| Formula | Symmetry | System | Functional | Density of states within about 0.2 eV of the Fermi level [states/eV per atom] |
|---|---|---|---|---|
| Zr3NbN4(11-20) slab | R-3m, No. 166 | slab thickness = 4.8 Å | HISS | 0.538 |